Relaxed structures from a DFT study of Mg at the (11-24)[1-100] symmetric tilt grain boundary in hcp Ru

They can include metastable forms and reference structures, such as a clean host or a free molecule. Learned potentials proposed many of the starting structures, and made any amorphous part.

A slab (MgRu119, net moment 4.2 μB), relaxed in r2SCAN with the first 20 atoms held:
120
Lattice="4.6836 -6.8859 0 4.6836 6.8859 0 0 0 37.31" pbc="T T F"
Ru 4.282 -0.715 16.455
Ru 2.748 2.728 16.455
Ru 7.431 2.728 16.455
Ru 4.282 6.171 16.455
Ru 5.079 -5.176 17.073
Ru 1.951 -1.733 17.073
Ru 6.635 -1.733 17.073
Ru 5.079 1.71 17.073
Ru 4.288 -2.728 18.237
Ru 2.741 0.715 18.237
Ru 7.425 0.715 18.237
Ru 4.289 4.158 18.237
Ru 5.077 -5.18 19.399
Ru 1.953 -1.737 19.399
Ru 6.638 -1.737 19.399
Ru 5.076 1.706 19.399
Ru 4.279 -0.718 20.015
Ru 2.751 2.725 20.015
Ru 7.434 2.725 20.015
Ru 4.279 6.168 20.015
Mg 6.535 -0.724 5.373
Ru 4.237 -1.748 6.497
Ru 2.752 1.718 6.482
Ru 7.441 1.74 6.476
Ru 4.314 5.184 6.482
Ru 6.661 -2.766 7.245
Ru 5.048 0.69 7.25
Ru 5.061 -6.202 7.268
Ru 1.952 -2.765 7.251
Ru 4.342 -3.799 7.983
Ru 2.713 -0.364 7.98
Ru 7.417 -0.354 8.02
Ru 4.306 3.085 7.981
Ru 5.088 -1.441 8.847
Ru 1.946 2.008 8.858
Ru 6.627 1.995 8.851
Ru 5.09 5.455 8.874
Ru 4.299 -5.946 9.708
Ru 2.739 -2.515 9.691
Ru 7.417 -2.5 9.705
Ru 4.289 0.935 9.713
Ru 5.075 -3.575 10.537
Ru 1.96 -0.133 10.539
Ru 6.636 -0.132 10.548
Ru 5.074 3.307 10.533
Ru 4.298 -1.192 11.357
Ru 2.735 2.253 11.365
Ru 7.416 2.251 11.362
Ru 4.296 5.693 11.366
Ru 5.089 -5.691 12.217
Ru 1.944 -2.25 12.21
Ru 6.627 -2.247 12.217
Ru 5.087 1.195 12.213
Ru 4.302 -3.31 13.051
Ru 2.729 0.132 13.052
Ru 7.412 0.135 13.055
Ru 4.303 3.577 13.055
Ru 5.075 -0.923 13.898
Ru 1.955 2.519 13.897
Ru 6.638 2.522 13.898
Ru 5.076 5.964 13.897
Ru 4.259 -5.428 14.677
Ru 2.772 -1.986 14.677
Ru 7.454 -1.986 14.677
Ru 4.26 1.456 14.677
Ru 5.048 -3.056 15.611
Ru 1.982 0.386 15.612
Ru 6.665 0.386 15.611
Ru 5.048 3.829 15.611
Ru 5.047 -3.056 20.857
Ru 1.984 0.386 20.859
Ru 6.667 0.388 20.855
Ru 5.046 3.831 20.856
Ru 4.258 -5.437 21.796
Ru 2.772 -1.99 21.793
Ru 7.455 -1.992 21.796
Ru 4.262 1.451 21.798
Ru 5.075 -0.931 22.579
Ru 1.956 2.513 22.578
Ru 6.639 2.515 22.576
Ru 5.076 5.956 22.573
Ru 4.303 -3.316 23.421
Ru 2.727 0.13 23.426
Ru 7.408 0.127 23.427
Ru 4.303 3.569 23.424
Ru 5.083 -5.682 24.245
Ru 1.946 -2.244 24.245
Ru 6.628 -2.237 24.247
Ru 5.085 1.195 24.252
Ru 4.298 -1.2 25.114
Ru 2.733 2.25 25.112
Ru 7.421 2.248 25.107
Ru 4.292 5.69 25.105
Ru 5.076 -3.588 25.937
Ru 1.953 -0.127 25.932
Ru 6.638 -0.132 25.95
Ru 5.08 3.304 25.926
Ru 4.291 -5.963 26.77
Ru 2.722 -2.502 26.768
Ru 7.417 -2.506 26.777
Ru 4.304 0.926 26.768
Ru 5.085 -1.443 27.614
Ru 1.951 2.021 27.621
Ru 6.633 1.992 27.606
Ru 5.086 5.437 27.588
Ru 4.276 -3.847 28.431
Ru 2.741 -0.371 28.442
Ru 4.289 3.049 28.433
Ru 7.39 -0.37 28.515
Ru 5.048 -6.193 29.302
Ru 1.96 -2.73 29.321
Ru 6.661 -2.748 29.299
Ru 5.085 0.689 29.274
Ru 4.271 -1.761 30.031
Ru 7.382 1.796 30.035
Ru 4.35 5.172 29.98
Ru 2.739 1.762 30.083
Ru 5.101 -4.111 30.782
Ru 1.962 -0.635 30.808
Ru 5.076 2.751 30.788

A slab (Ru120, net moment 3.6 μB), relaxed in r2SCAN with the first 20 atoms held:
120
Lattice="4.6836 -6.8859 0 4.6836 6.8859 0 0 0 37.31" pbc="T T F"
Ru 4.282 -0.715 16.455
Ru 2.748 2.728 16.455
Ru 7.431 2.728 16.455
Ru 4.282 6.171 16.455
Ru 5.079 -5.176 17.073
Ru 1.951 -1.733 17.073
Ru 6.635 -1.733 17.073
Ru 5.079 1.71 17.073
Ru 4.288 -2.728 18.237
Ru 2.741 0.715 18.237
Ru 7.425 0.715 18.237
Ru 4.289 4.158 18.237
Ru 5.077 -5.18 19.399
Ru 1.953 -1.737 19.399
Ru 6.638 -1.737 19.399
Ru 5.076 1.706 19.399
Ru 4.279 -0.718 20.015
Ru 2.751 2.725 20.015
Ru 7.434 2.725 20.015
Ru 4.279 6.168 20.015
Ru 6.618 -0.648 5.699
Ru 4.351 -1.701 6.478
Ru 2.728 1.734 6.491
Ru 7.397 1.718 6.477
Ru 4.261 5.172 6.482
Ru 1.959 -2.771 7.238
Ru 6.64 -2.713 7.199
Ru 5.054 0.686 7.206
Ru 5.062 -6.203 7.263
Ru 4.326 -3.805 7.989
Ru 2.712 -0.378 7.969
Ru 7.436 -0.376 8.049
Ru 4.319 3.075 7.979
Ru 5.084 -1.449 8.862
Ru 1.945 1.996 8.867
Ru 6.622 2.013 8.861
Ru 5.085 5.451 8.86
Ru 4.307 -5.94 9.708
Ru 2.74 -2.514 9.687
Ru 7.414 -2.51 9.711
Ru 4.288 0.933 9.701
Ru 5.078 -3.566 10.541
Ru 1.955 -0.135 10.533
Ru 6.636 -0.138 10.547
Ru 5.069 3.31 10.534
Ru 4.292 -1.189 11.364
Ru 2.735 2.249 11.364
Ru 7.416 2.251 11.365
Ru 4.297 5.694 11.364
Ru 5.088 -5.692 12.217
Ru 1.945 -2.244 12.213
Ru 6.629 -2.248 12.22
Ru 5.084 1.204 12.222
Ru 4.303 -3.308 13.05
Ru 2.726 0.13 13.05
Ru 7.413 0.133 13.055
Ru 4.302 3.575 13.05
Ru 5.075 -0.922 13.898
Ru 1.956 2.52 13.899
Ru 6.638 2.516 13.895
Ru 5.076 5.961 13.894
Ru 4.261 -5.428 14.677
Ru 2.769 -1.99 14.674
Ru 7.455 -1.986 14.678
Ru 4.257 1.456 14.679
Ru 5.048 -3.057 15.611
Ru 1.982 0.389 15.614
Ru 6.667 0.386 15.611
Ru 5.048 3.83 15.611
Ru 5.047 -3.056 20.857
Ru 1.984 0.386 20.858
Ru 6.667 0.388 20.855
Ru 5.046 3.831 20.856
Ru 4.258 -5.436 21.796
Ru 2.772 -1.99 21.793
Ru 7.454 -1.992 21.796
Ru 4.261 1.45 21.798
Ru 5.075 -0.931 22.579
Ru 1.956 2.513 22.578
Ru 6.639 2.515 22.576
Ru 5.075 5.956 22.573
Ru 4.303 -3.316 23.422
Ru 2.727 0.13 23.426
Ru 7.408 0.127 23.427
Ru 4.303 3.569 23.424
Ru 5.083 -5.682 24.245
Ru 1.947 -2.244 24.245
Ru 6.628 -2.237 24.247
Ru 5.085 1.195 24.252
Ru 4.298 -1.2 25.114
Ru 2.733 2.25 25.112
Ru 7.421 2.248 25.107
Ru 4.292 5.69 25.105
Ru 5.077 -3.588 25.937
Ru 1.953 -0.127 25.932
Ru 5.08 3.304 25.926
Ru 6.638 -0.132 25.95
Ru 4.291 -5.963 26.77
Ru 2.723 -2.502 26.768
Ru 7.417 -2.506 26.777
Ru 4.304 0.926 26.768
Ru 5.085 -1.443 27.614
Ru 1.951 2.021 27.621
Ru 6.633 1.992 27.606
Ru 5.086 5.437 27.588
Ru 4.276 -3.847 28.431
Ru 2.741 -0.371 28.442
Ru 4.289 3.049 28.433
Ru 7.39 -0.37 28.515
Ru 5.048 -6.193 29.302
Ru 1.96 -2.73 29.321
Ru 6.661 -2.748 29.299
Ru 5.085 0.689 29.274
Ru 4.271 -1.761 30.031
Ru 7.381 1.796 30.035
Ru 4.35 5.172 29.98
Ru 2.739 1.762 30.083
Ru 5.101 -4.111 30.782
Ru 1.962 -0.635 30.807
Ru 5.075 2.751 30.788

A slab (MgRu119, net moment 3.4 μB), relaxed in r2SCAN with the first 20 atoms held:
120
Lattice="4.6836 -6.8859 0 4.6836 6.8859 0 0 0 37.31" pbc="T T F"
Ru 4.282 -0.715 16.455
Ru 2.748 2.728 16.455
Ru 7.431 2.728 16.455
Ru 4.282 6.171 16.455
Ru 5.079 -5.176 17.073
Ru 1.951 -1.733 17.073
Ru 6.635 -1.733 17.073
Ru 5.079 1.71 17.073
Ru 4.288 -2.728 18.237
Ru 2.741 0.715 18.237
Ru 7.425 0.715 18.237
Ru 4.289 4.158 18.237
Ru 5.077 -5.18 19.399
Ru 1.953 -1.737 19.399
Ru 6.638 -1.737 19.399
Ru 5.076 1.706 19.399
Ru 4.279 -0.718 20.015
Ru 2.751 2.725 20.015
Ru 7.434 2.725 20.015
Ru 4.279 6.168 20.015
Ru 4.287 -1.723 6.493
Ru 2.744 1.72 6.493
Ru 7.427 1.72 6.493
Ru 4.287 5.163 6.493
Ru 5.059 -6.206 7.266
Ru 1.97 -2.763 7.266
Ru 6.654 -2.763 7.266
Ru 5.059 0.68 7.266
Ru 4.314 -3.807 7.983
Ru 2.715 -0.365 7.982
Ru 7.399 -0.365 7.982
Ru 4.314 3.079 7.983
Ru 5.087 -1.439 8.863
Ru 1.944 2.005 8.863
Ru 6.628 2.005 8.864
Ru 5.087 5.447 8.863
Ru 4.294 -5.95 9.701
Ru 2.736 -2.508 9.701
Ru 7.42 -2.508 9.701
Ru 4.294 0.935 9.701
Ru 5.073 -3.574 10.542
Ru 1.957 -0.13 10.541
Ru 6.641 -0.13 10.542
Ru 5.073 3.312 10.542
Ru 4.295 -1.191 11.364
Ru 2.735 2.251 11.364
Ru 7.418 2.251 11.365
Ru 4.295 5.694 11.364
Ru 5.086 -5.691 12.215
Ru 1.944 -2.248 12.215
Ru 6.628 -2.248 12.215
Ru 5.086 1.194 12.215
Ru 4.301 -3.311 13.053
Ru 2.728 0.132 13.053
Ru 7.412 0.132 13.053
Ru 4.301 3.574 13.053
Ru 5.075 -0.923 13.898
Ru 1.955 2.52 13.898
Ru 6.639 2.52 13.898
Ru 5.075 5.963 13.898
Ru 4.259 -5.429 14.676
Ru 2.771 -1.987 14.677
Ru 7.455 -1.987 14.677
Ru 4.259 1.457 14.677
Ru 5.048 -3.056 15.612
Ru 1.982 0.387 15.612
Ru 6.666 0.386 15.612
Ru 5.048 3.83 15.612
Ru 5.048 -3.055 20.857
Ru 1.983 0.385 20.858
Ru 6.667 0.388 20.855
Ru 5.046 3.831 20.856
Ru 4.259 -5.436 21.795
Ru 2.773 -1.99 21.793
Ru 7.454 -1.992 21.796
Ru 4.261 1.45 21.797
Ru 5.075 -0.932 22.578
Ru 1.956 2.513 22.579
Ru 6.639 2.516 22.574
Ru 5.076 5.956 22.574
Ru 4.303 -3.315 23.424
Ru 2.728 0.129 23.427
Ru 7.409 0.13 23.425
Ru 4.304 3.571 23.421
Ru 5.085 -5.682 24.243
Ru 1.946 -2.246 24.248
Ru 6.63 -2.236 24.244
Ru 5.087 1.196 24.25
Ru 4.301 -1.198 25.117
Ru 2.735 2.25 25.112
Ru 7.419 2.246 25.109
Ru 4.293 5.689 25.105
Ru 5.078 -3.588 25.939
Ru 1.956 -0.13 25.934
Ru 6.635 -0.134 25.942
Ru 5.078 3.303 25.934
Ru 4.298 -5.961 26.77
Ru 2.728 -2.51 26.768
Ru 7.412 -2.506 26.782
Ru 4.301 0.927 26.761
Ru 5.087 -1.44 27.62
Ru 1.95 2.016 27.62
Ru 6.632 1.992 27.614
Ru 5.083 5.443 27.584
Ru 4.289 -3.839 28.43
Ru 4.289 3.061 28.445
Ru 2.738 -0.367 28.45
Ru 7.412 -0.359 28.468
Ru 5.051 -6.194 29.308
Ru 6.665 -2.762 29.317
Ru 1.951 -2.734 29.311
Ru 5.059 0.691 29.281
Ru 4.258 -1.766 30.041
Ru 4.354 5.172 29.999
Ru 2.731 1.745 30.074
Ru 7.395 1.821 30.06
Ru 5.08 -4.108 30.795
Ru 1.953 -0.653 30.821
Ru 5.094 2.761 30.809
Mg 6.582 -0.676 31.148
